ZrS (zirconium monosulfide) (P4/nmm) by r2SCAN → theoretical density 5.68 g cm⁻³, E_hull (compound itself excluded from the hull) 197 meV atom⁻¹, crystal binding energy relative to isolated atoms 5.99 eV atom⁻¹, electronic density of states at the Fermi level N(E_F) 0.67 per eV per atom
Ag3Sb(001) slab (Pmmn) by r2SCAN → E_surf 0.46 J/m2
Fe2SiTi (Fm-3m) by PBEsol → formation energy from the elements -0.78 eV atom⁻¹
IrNaTh (Cmcm) by r2SCAN+rVV10 → total magnetic moment per atom 0.00 μB per atom
Sn2Sb2O3F12 (R-3c) by HSE06+D3 → total magnetic moment per atom 0.00 μB per atom
S5Zn6 (I-4m2) by r2SCAN → theoretical density 3.99 g cm⁻³, E_hull (compound itself excluded from the hull) 95 meV atom⁻¹, crystal binding energy relative to isolated atoms 2.94 eV atom⁻¹
CeH2N2(0001) slab (P-3m1) by r2SCAN+rVV10 → E_surf 0.20 J/m2
Li2SiO3 (dilithium metasilicate) (C2221) by PBEsol → theoretical density 2.56 g cm⁻³; vs measured: Li2SiO3 (Cmc21): density 2.52 g/cm³ (298 K)
Na4P4O8N4H4·2H2O (C2/c) by r2SCAN → formation energy from the elements -1.54 eV atom⁻¹
GaN: the GaN(10−10) surface with 2 Cl and 1 H added, structure cf9947 by r2SCAN → E − E_initial -0.76 eV
Zn2TeSe (P-4m2) by vdW-DF-cx → theoretical density 5.52 g cm⁻³, E_hull (compound itself excluded from the hull) 22 meV atom⁻¹
Be-doped GaAs (10^18.45 cm⁻³) grown at 600 °C with an anion share of 1 by VASP (PBEsol with hybrid band edges) → log₁₀ of the hole density in cm⁻³ 18.43, log10 of the compensating charge density in e/cm³ 17.02, supersaturation of the dopant -0.302 eV
Al3Ba (R-3m) by r2SCAN → computed VBM–CBM gap 0.00 eV
Ga3InAs4 strained by +0.9% and capped with MgZn3Se4, cation layer first by our DFT code (r2SCAN) (remark: positive if it keeps its carrier in the second material) → VBO 1.34 eV, CBO 0.206 eV
CaRh2Si2 (I4/mmm) by r2SCAN → total magnetic moment per atom 0.00 μB per atom
NpSe2 (P4/nmm), (001) surface by RPBE → RPBE ΔE_ads(*H) 1.29 eV, RPBE adsorption energy of CO -0.25 eV, DFT-RPBE adsorption energy of atomic hydrogen minus that of CO 1.55 eV